Simulation summary

Si2GeN4 [#122] by GFN1-xTB (tight binding) => average volume per atom 10.9 Å3/atom
FePt4Ni3 [#115] by SevenNet-l3i5 (machine-learned potential) => average volume per atom 13.3 Å3/atom